DFT results

r²SCAN with HSE06 band edges gives the ScGe/Ge(111) interface a Schottky barrier to the conduction band of 0.543 eV and a Schottky barrier to the valence band of 0.110 eV.